DFT results

1. ZnAg3 (#194), neutral vacancy on the Zn sublattice (V_Zn), 24-atom cell, Zn-rich growth conditions: MACE-MPA-0 (machine-learned potential) E_form 0.88 eV
2. Mo4S5Te3 (#156), neutral vacancy on the Mo sublattice (V_Mo) (site 1 of 4), 36-atom supercell, elemental reference states: LDA (remark: doubtful: it includes the strain energy of another functional's geometry) E_form 4.13 eV
3. Si4CGe3 (Pm), neutral Si vacancy (site 1 of 8), 32-atom cell, from the pure elements: PET-OMat-S (machine-learned potential) E_form 1.72 eV
4. Ti3VO8 (P1), neutral O vacancy (site 7 of 8), 36-atom cell, from the pure elements: PBEsol E_form 4.90 eV
5. GaAl5N6 (Cm), neutral Al vacancy (site 2 of 5), 36-atom cell, from the pure elements: PBE E_form 9.07 eV
6. marcasite ruthenium diphosphide, neutral vacancy on the Ru sublattice (V_Ru), 24-atom cell, P-rich growth conditions: PET-OMat-S (machine-learned potential) E_form 2.19 eV
7. lithium (#166), neutral lattice vacancy (V_Li), +2% biaxial (111) strain, 36-atom supercell, elemental reference states: PET-OMAD-S (machine-learned potential) E_form 0.56 eV; vs expt.: Li (Im-3m): vacancy formation energy 0.48 eV (high end of differing experimental values)
8. Mg2SiO4 (Fd-3m), neutral Mg vacancy, 56-atom cell, from the pure elements: LDA (remark: doubtful: it includes the strain energy of another functional's geometry) E_form 8.25 eV
9. CoNi4Si10 (#71), neutral vacancy on the Ni sublattice (V_Ni) (site 1 of 2), 30-atom supercell, elemental reference states: PBE E_form 2.48 eV
10. InGaAlAs3 (#6), neutral vacancy on the As sublattice (V_As) (site 2 of 6), 24-atom supercell, elemental reference states: MACE-MPA-0 (machine-learned potential) E_form 2.62 eV
11. Al5PAs4 (#160), neutral interstitial P (P_i), 30-atom supercell, elemental reference states: PBE E_form 2.60 eV
12. double perovskite cesium silver indium bromide, neutral antisite Ag on the In sublattice (Ag_In), 40-atom supercell, elemental reference states: LDA (remark: doubtful: it includes the strain energy of another functional's geometry) E_form 2.56 eV
13. In2GaAlAs4 (#25), neutral antisite As on the In sublattice (As_In), 32-atom supercell, elemental reference states: PBE E_form 1.57 eV
14. Ga2Al2AsSb3 (#6), neutral antisite Ga on the Sb sublattice (Ga_Sb) (site 1 of 3), 32-atom supercell, elemental reference states: LDA (remark: doubtful) E_form 1.61 eV
15. Cd2AsP3 (C2), neutral P interstitial, 24-atom cell, from the pure elements: r2SCAN (remark: doubtful: it includes the strain energy of another functional's geometry) E_form 2.14 eV
16. LaYTa2O8 (#5), neutral Cu in an interstitial position (Cu_i), 24-atom supercell, elemental reference states: PBE E_form 4.25 eV
17. InAlPAs (#160), neutral antisite As on the In sublattice (As_In), 28-atom supercell, elemental reference states: PBEsol E_form 1.74 eV
18. WMoN2 (#25), neutral antisite Mo on the W sublattice (Mo_W), 32-atom supercell, elemental reference states: PBE E_form -0.47 eV
19. B2AsSb (#160), neutral interstitial B (B_i), 28-atom supercell, elemental reference states: PBE E_form 3.37 eV
20. Zn2Ti3O8 (#166), neutral vacancy on the O sublattice (V_O) (4-fold site), 26-atom supercell, elemental reference states: SevenNet-l3i5+D3(BJ) (machine-learned potential) E_form 5.95 eV
21. Mo4S3Se4Te (#156), neutral antisite Mo on the S sublattice (Mo_S) (site 1 of 3), 36-atom supercell, elemental reference states: PET-OMat-S (machine-learned potential) (remark: doubtful: it includes the strain energy of another functional's geometry) E_form 4.45 eV
22. Y2AlN3 (#146), neutral vacancy on the N sublattice (V_N) (next to 1 Al and 3 Y), 24-atom supercell, elemental reference states: PBEsol E_form 4.09 eV
23. NbW2S6, neutral antisite S on the W sublattice (S_W) (site 1 of 2) in a sheet, 27-atom supercell, elemental reference states: PBEsol E_form 4.82 eV
24. In2NP (#156), neutral antisite P on the In sublattice (P_In) (next to 3 N and 1 P), 36-atom supercell, elemental reference states: PET-OMAD-S (machine-learned potential) E_form 1.09 eV
25. PdNiGe2 (#31), neutral vacancy on the Ni sublattice (V_Ni), 32-atom supercell, elemental reference states: PET-OMat-S (machine-learned potential) E_form 1.15 eV
26. Pt8Ge3Si5 (Pm), neutral Ge vacancy (next to 1 Ge, 6 Pt and 1 Si), 32-atom cell, from the pure elements: PBE (remark: doubtful) E_form 0.59 eV
27. W2SSe3 (P3m1), neutral Se vacancy (site 1 of 3), 24-atom cell, from the pure elements: BLYP (remark: doubtful: it includes the strain energy of another functional's geometry) E_form 1.59 eV
28. PdAu3 (#139), neutral O in an interstitial position (O_i), 32-atom cell, Au-rich growth conditions: PBEsol E_form 2.18 eV
29. B20 ruthenium monosilicide, neutral vacancy on the Si sublattice (V_Si), 32-atom cell, Ru-rich growth conditions: PBE (remark: doubtful: it includes the strain energy of another functional's geometry) E_form 1.29 eV
30. orthorhombic indium monosulfide (#58), neutral interstitial S (S_i), 32-atom cell, In-rich growth conditions: PET-MAD-S 1.6 (machine-learned potential) (remark: doubtful: it relaxed to a cell whose proportions differ from the given one's by over 8%) E_form 2.41 eV
31. Au2CuIn (P4/mmm), neutral Cu vacancy, under +1% of biaxial strain in the (001) plane, 32-atom cell, from the pure elements: MACE-MPA-0 (machine-learned potential) E_form 0.06 eV
32. MgCdTe2 (R3m), neutral Mg-on-Cd antisite, 28-atom cell, from the pure elements: PBEsol E_form -0.89 eV